Calculated properties

With MS2, we obtain for LiTiHf2O6 (I4/m) an electronic density of states near the Fermi level (within about 0.2 eV) of 0.343 states/eV per atom. With revTPSS, we obtain for Ga2Al4FeSc2 (#139) (using the Sc2FeAl4Si2 cell parameters) an electronic density of states near the Fermi level (within about 0.2 eV) of 0.487 states/eV per atom. With HSE06, we obtain for CuAg6 (#148) an electronic density of states near the Fermi level (within about 0.2 eV) of 0.239 states/eV per atom, an isotropic shear modulus μ (Hill approximation) of 19.34 GPa, a VRH Young's modulus of 54.19 GPa, an elastic constant C11 of 133.8 GPa, an elastic constant C12 of 76.51 GPa and an elastic constant C13 of 63.30 GPa. With PBEsol, we obtain for Cr5Fe (Cmmm) (remark: doubtful: two programs disagree under PBEsol) an electronic density of states near the Fermi level (within about 0.2 eV) of 1.018 states/eV per atom and a maximum local spin moment of 1.376 μ_B. With PBEsol, we obtain for Hf2Ir2Co2ZnIn (P-4m2) an electronic density of states near the Fermi level (within about 0.2 eV) of 0.376 states/eV per atom, a near-E_F spin polarization of 67.17 % and a maximum local spin moment of 0.614 μ_B. Calculations on Hf4N3 (#12) (-2% equibiaxial strain in (001)) with PBEsol yield an electronic density of states near the Fermi level (within about 0.2 eV) of 0.325 states/eV per atom, a total energy per atom referenced to zero strain of 14.46 meV atom⁻¹ and a half-trace of the in-plane stress tensor (compression negative) of -9.237 GPa. Calculations on Ga4Fe3Ru (#123) with PBEsol yield an electronic density of states near the Fermi level (within about 0.2 eV) of 1.017 states/eV per atom, a near-E_F spin polarization of -60.65 %, an isotropic shear modulus μ (Hill approximation) of 92.61 GPa, a VRH Young's modulus of 240.6 GPa, an elastic constant C11 of 270.8 GPa and an elastic constant C12 of 150.0 GPa. With r2SCAN, we obtain for Ti4CrN5 (I4/mmm) an electronic density of states near the Fermi level (within about 0.2 eV) of 0.357 states/eV per atom, a near-E_F spin polarization of -11.36 % and a maximum local spin moment of 2.664 μ_B. With N12-SX, we obtain for B2 HfNi an electronic density of states near the Fermi level (within about 0.2 eV) of 0.583 states/eV per atom and an avg. Fermi velocity v_F of 6.614 10⁵ m/s. With optB86b-vdW, we obtain for Ba2NiCu3Si2 (P3m1) an electronic density of states near the Fermi level (within about 0.2 eV) of 0.429 states/eV per atom. With TASK, we obtain for Mn4WTi5 (#123) (P = 8 GPa) an electronic density of states near the Fermi level (within about 0.2 eV) of 0.996 states/eV per atom. With OFR2, we obtain for tungsten diarsenide (WAs2) (#36) an electronic density of states near the Fermi level (within about 0.2 eV) of 0.199 states/eV per atom and a relative energy vs. the C2/m polymorph of 53.57 meV atom⁻¹.